Calculated properties

LAK on r2SCAN geometries predicts that an In atom (bonded to 6 O; 3.38 Å from the defect) at interstitial H (charge -1; as H on metal; nearest metals Ga at 1.6 Å, In at 2.0 Å, Ga at 2.9 Å, Ga at 3.1 Å and Ga at 3.1 Å) in low-density non-crystalline InGaZnO₄ (mass density 5.24 g/cm³) (remark: such values missed their lab check, which had only other elements; a learned potential made the glass; usually not the lowest form at this charge) has a ¹¹⁵In nuclear quadrupole coupling constant (C_Q) of -245 MHz.